Computed values

α-GeSe (Pnma) by HSE06 → HSE06 energy gap of a single layer in vacuum 1.53 eV